compound	symmetry	functional	remark	maximum zone-center phonon frequency (no LO-TO splitting) [cm^-1]
MnPt5	P4/mmm	r²SCAN	not the ground state; without LO-TO splitting	241
Pb2GaNbO6	P4/mmm	PBEsol	without LO-TO splitting	715